DFT results

compound; space group; system; theory; remark; result
RhH(CO)(a) → Rh(CO)(a) + H(a) on the Rh(111) facet; -; -; harmonic transition-state theory on r²SCAN+rVV10//rev-vdW-DF2; "the same calculation in rev-vdW-DF2 missed its lab check on barriers; the slab's lower magnetic state isn't used"; "log10 of the rate constant of the forward reaction in s⁻¹ at 200 °C 10.4; log10 of the rate constant of the forward reaction in s⁻¹ at 300 °C 11.0; log10 of the rate constant of the forward reaction in s⁻¹ at 400 °C 11.4; log10 kb (s⁻¹ per site, unit coverages) at 300 °C 11.3"
reaction Ni(CH3N(CH3)CHCH(CH3)O)(dmap)* → Ni(dmap)* + CH3N(CH3)CHCH(CH3)O* on Si-terminated NiSi2(111); -; dmap: 1-dimethylamino-2-propoxide; optB88-vdW//rev-vdW-DF2; this method puts whole depositions too far uphill; ΔrE for separately adsorbed species -1.25 eV
thermal ALD-Ir on Ir(211) (precursor: Ir(MeCp)(chd), reactant: N2H4); -; doses: 10 Pa for 2 s then 100 Pa for 10 s, with 5 s purges, chd: 1,3-cyclohexadiene; a mean-field microkinetic model on r²SCAN+rVV10//rev-vdW-DF2 (worse than guessing on published processes); "this model missed its lab check; every site acts as a step edge in the model; the precursor already loosens a ligand as it lands; the model has no sink for the precursor's carbon, so any that stays limits growth; near this end, may be a numerical spike; near this end, growth that counts as self-limited may still rise with the dose"; T_min of the ALD window (scan range 50–400 °C) 400 °C
SiO2 on Si(110); -; "Si atom (bonded to 4 O at 1.57 to 1.74 Å; 2.4 Å from the defect's centre; 2.1 Å into the amorphous SiO2 from the interface) at interstitial H (charge +1; 3.0 Å into the amorphous SiO2 from the interface) in a stack"; HSE06 ΔSCF; "atoms' shifts narrowly missed their lab check; one small model of the interface; the frozen core made Si's shifts 12% too large in test molecules"; defect-induced shift in the Si 2p binding energy of the same atom 1.53 eV
wurtzite AlN; -; N(Al), charge 0, Cs symmetry, atom: the defect's N, with 3 N as neighbours; HSE06 at r²SCAN's lattice; -; highest single-atom vibrational wavenumber with all other atoms frozen 706 cm-1
Hf0.5Zr0.5O2 with the monoclinic P21/c structure and dual cation substitution by Al (12.5%) and Nb (12.5%); -; σ = 0, single SQS configuration, Hf12Zr12Al4Nb4O64; LDA; not checked against measurements; calculated bandgap energy (counting any defect levels) 2.9 eV
WBr4(a) → WBr3(a) + Br(a) on the W(110) facet; -; -; optB88-vdW//rev-vdW-DF2; "the same calculation in rev-vdW-DF2 missed its lab check; the barrier may be too low, as DFT didn't follow the whole path; a reactant or product has no intact minimum"; activation energy from the adsorbed reactant 0.14 eV
SiN:H (Si-rich, amorphous, H content 13 at.%, model Si52N56H16); -; reaction Si-N + HF → Si-F + H-N of one molecule with one Si-N bond, one Si–N bond (1.78 Å) chosen for a low-lying TS, with 3 N and 1 Si around the attacked Si and 3 Si around the leaving N, whose other bonds lie at 103° and 113° to it; r²SCAN+rVV10; "the glass is a bond-switching model; the attacked bond doesn't fully break"; "calculated Eg(Γ) at the transition state 2.50 eV; calculated zone-center band gap of the reacted supercell 2.49 eV"
gas-phase reaction InMe2Cl + H2O → InMeCl(OH) + CH4; -; -; PBE0-D3(BJ); not checked against measurements; "enthalpy of reaction at 298 K -46.4 kJ/mol; entropy change of the reaction at 298 K and 1 bar -12 J/(mol K)"
the reaction NH2* + O* → NH* + OH* on Ni(111); -; -; RPBE//rev-vdW-DF2; -; activation energy relative to the separately adsorbed reactants 1.11 eV
amorphous In-Ga-Zn oxide (In:Ga:Zn = 3:2:1); -; "O atom (bonded to 3 In; to 3 In and 1 Zn without the defect; 2.42 Å from the defect) at an O vacancy (charge +2; the missing O was bonded to 4 In; nearest metals In at 2.4 Å, In at 2.6 Å, In at 2.6 Å, In at 2.7 Å and Ga at 3.8 Å)"; r2SCAN; "such values missed their lab check; a learned potential made the glass"; "¹⁷O quadrupolar coupling constant C_Q 5.32 MHz; quadrupolar asymmetry parameter ηQ 0.52"
Sc + Rh system (two neutral atoms in free space); -; lowest-energy state found, with respect to the isolated atoms; scalar-relativistic LDA; not checked against measurements; "pair interaction energy at an interatomic distance of 0.6 Å 921.1 eV; pair interaction energy at an interatomic distance of 0.7 Å 522.6 eV; pair interaction energy at an interatomic distance of 0.8 Å 294.7 eV; pair interaction energy at an interatomic distance of 0.9 Å 169.8 eV; pair interaction energy at an interatomic distance of 1 Å 99.23 eV; pair interaction energy at an interatomic distance of 1.1 Å 57.32 eV"
fluorinated hexagonal wurtzite (P6_3mc) ZnO(10-10) with 11.9 F/nm²; -; ligand transfer F* + SiHCl(CH3)2 → Cl* + SiHF(CH3)2, which hands Cl to a top Zn atom (originally bonded to 4 F and 1 O), in-plane supercell area: 1.34 nm2; transition-state theory on ωB97M-V//r²SCAN+rVV10; "r2SCAN+rVV10 missed its lab check on barriers; a lower path may exist; the surface is metastable, as it has a lower form"; "log10 of the reaction rate per free site (s⁻¹) from the gas at 1 Torr and 150 °C 0.8; log10 of the reaction rate per free site (s⁻¹) from the gas at 1 Torr and 250 °C 0.8; log10 of the reaction rate per free site (s⁻¹) from the gas at 1 Torr and 350 °C 0.8; log10 of the rate coefficient in s⁻¹ for crossing the activation barrier from the adsorbed state, 150 °C 6.0; log10 of the rate coefficient in s⁻¹ for crossing the activation barrier from the adsorbed state, 250 °C 7.2; log10 of the rate coefficient in s⁻¹ for crossing the activation barrier from the adsorbed state, 350 °C 8.0"
additional O atom in a-Ir45Ta55; -; averaged over structural models; r2SCAN; "not checked against measurements; a site's energy may be too low, if the glass itself settled; a learned potential made the glass"; "zero-point correction to the solution energy at the most stable site (from triplet O2 gas) 0.04 eV; zero-point correction to the activation energy of diffusion -0.02 eV"
amorphous InGaZnO4 of low density (5.53 g/cm³); -; "O atom (bonded to 2 Ga and 1 Zn; 3.86 Å from the defect) at an O vacancy holding two H (charge +2; as one H on metal and a hydroxyl; the missing O was bonded to 1 In, 1 Ga and 1 Zn; nearest metals Zn at 1.9 Å, In at 2.1 Å, Ga at 2.7 Å, Zn at 3.4 Å and Zn at 3.4 Å)"; r2SCAN; "such values missed their lab check; a learned potential made the glass"; "¹⁷O quadrupolar coupling constant C_Q 5.01 MHz; quadrupolar asymmetry parameter ηQ 0.59"
vacancy-compensated Mg-doped HfO2 in the antipolar Pbca structure, 6.25% Mg on cation sites, 3.12% V_O on O sites; -; σ = 0, single SQS configuration, Hf30Mg2O62; PBEsol; not checked against measurements; ΔE relative to the polar Pca2_1 phase -9.8 meV per formula unit
the gas-phase dissociation FeI2(CO)3 → FeI2(CO)2 + CO; -; -; B2GP-PLYP-D3(BJ)//ωB97X-D3(BJ); "not checked against measurements; a ground state's spin is unsure"; bond cleavage energy at 0 K 0.42 eV
antipolar Pbca-HfO2 with 6.25% of the host cations replaced by silicon; -; in-plane cell vectors of the polar phase's (001) plane scaled by +2% biaxial strain, own orientation of lowest energy, one special quasi-random Hf30Si2O64 cell; r2SCAN; not checked against measurements; calculated bandgap energy (counting any defect levels) 4.5 eV
HfSiO4 on Si(001); -; "Si atom (bonded to 2 O at 1.62 to 1.68 Å and 2 Si at 2.37 to 2.40 Å; 0.4 Å into the Si from the interface) in a stack"; r²SCAN ΔSCF on HSE06 geometries; "atoms' shifts narrowly missed their lab check; one small model of the interface; the frozen core made Si's shifts 12% too large in test molecules"; Si 2p core-electron binding energy shift (ΔCEBE), with the average inside the silicon set to zero 1.68 eV
ZrF4 in its bulk form; C2/c; etch reaction ZrF4(s) + 3 CF3COOH(g) → ZrF(CF3COO)3(g) + 3 HF(g); RPBE//r²SCAN+rVV10; only r2SCAN+rVV10 has a lab check's verdict; overall reaction energy per removed atom 1.70 eV
wurtzite GaN; P63mc; Pd on Ga's site; r2SCAN; -; "nearest-neighbour Pd–N distance, charge state -1 2.14 Å; off-center displacement of Pd (charge state -1) 0.20 Å; nearest-neighbour Pd–N distance, charge state -2 2.12 Å; off-center displacement of Pd (charge state -2) 0.43 Å"
O-vacancy defect near the SiO2–4H-SiC(11-20) interface; -; 3.9 Å from interface 1 in a-SiO2, coordinated by 2 Si; HISS; "one site in one model; shallow levels aren't counted"; thermodynamically stable charge state over the entire 4H-SiC band gap 0.00 e
AlEt3 adsorbed on hydroxylated hexagonal La2O3(0001), with 10.0 OH per nm²; -; undissociated, 0.83 molecules/nm²; r²SCAN+rVV10; "one of several forms of this termination; the surface is metastable, as it has a lower form"; "surface distortion energy 0.50 eV; adsorbate distortion energy 0.68 eV; adsorbate-slab interaction energy, excluding deformation energies -3.64 eV; non-local van der Waals contribution to the adsorption energy -0.50 eV"
amorphous indium gallium zinc oxide with an atomic ratio of In:Ga:Zn = 1:1:2; -; O atom (bonded to 1 In, 1 Ga and 2 Zn at 1.85 to 2.27 Å), non-defective cell, melt-quench realization 2; HSE06 on r²SCAN geometries; "such values missed their lab check; a learned potential made the glass"; ¹⁷O quadrupolar coupling constant C_Q 3.13 MHz